Formula  Symmetry  System  Method  Energy of formation [eV/atom]  measured
Sr2YNbO6  P21/c  -  DFT-r2SCAN  -3.39  -
V₆Cu₂O₁₅  No. 2  -  DFT-r2SCAN  -2.29  -
InRuLa₃  No. 221  -  DFT-r2SCAN  -0.42  -
BiTi₃  No. 63  NM calculation  DFT-r2SCAN  -0.14  -
MnPd2As  Fm-3m  -  DFT-r2SCAN  -0.35  -
AlCo₂O₄  No. 74  -  DFT-r2SCAN  -2.05  -
GaMg  No. 88  -  DFT-r2SCAN  -0.17  formation enthalpy -21.07 kJ/mol (derived from measured fusion and liquid mixing enthalpies, fusion and mixing calorimetry)
CoCaSi₂O₆  No. 15  -  r²SCAN+U  -2.89  -
Al₁₅Rh₇Ti₈  No. 44  -  DFT-r2SCAN  -0.83  -
Th₂Cs₂Te₅  No. 64  -  r²SCAN+rVV10  -1.48  -
GaCuZr  No. 194  -  DFT-r2SCAN  -0.49  -
Ruddlesden–Popper Cr₃Sr₄O₁₀  -  -  DFT-r2SCAN  -2.73  -
C15b Ni₄MgY  -  -  DFT-r2SCAN  -0.34  -
CrF₃  No. 74  -  r²SCAN+U  -3.03  CrF3 (hexagonal, R-3c): formation enthalpy -1159 kJ/mol, or -3.0031 eV/atom (298 K)
Tm5AsS4  Immm  -  DFT-r2SCAN  -2.14  -
Ni₅O₁₂As₂  No. 12  -  DFT-r2SCAN  -1.15  -
Tl₄GeS₄  No. 9  -  DFT-r2SCAN  -0.51  -
Cd₂Hg₂TeS₃  No. 5  -  r²SCAN+rVV10  -0.43  -
IrNi₂Sc₃  No. 164  -  DFT-r2SCAN  -0.70  -
1T-VSe₂  -  -  r²SCAN+rVV10  -0.85  -
BiSb₃S₆  No. 11  -  r²SCAN+rVV10  -0.35  -
NiBaO₂  No. 63  -  r²SCAN+U  -2.01  -
TaZrC₂  No. 166  -  DFT-r2SCAN  -0.90  -
defect chalcopyrite Ga₂ZnTe₄  -  -  HSE06+D3  -0.44  -